{"formula": "zinc-blende GaAs", "sg": "F-43m", "case": "O on As's site next to a vacancy of Ga, charge -2, C3v symmetry", "xc": "RPBE at r²SCAN's lattice", "remark": "the cell may be too small", "⟨d(O–Ga)⟩ (defect O, 3 neighbors, 64-site cell, 1 k-point) [Å]": 2.028}